Computed values

SrZrPt2, (110) thin film, ca. 10 Å thick, in the ordered crystal's own setting | PBEsol | vacuum work function 3.0 eV